{"formula": "β-Ga₂O₃", "sg": "No. 12", "case": "Cd dopant on a Ga site (Cd_Ga), octahedral Ga site, charge -1", "xc": "DFT (PBEsol)", "cadmium–oxygen separation for the 5th to 6th closest neighbouring oxygen atoms [Å]": 2.31, "Cd–O stretching force constant for the 5th to 6th nearest O atoms [eV/Å²]": 3.1}